CsMnSn3O8 in P1, no. 1 by r²SCAN+U -> magnetic moment per atom 0.00 μ_B/atom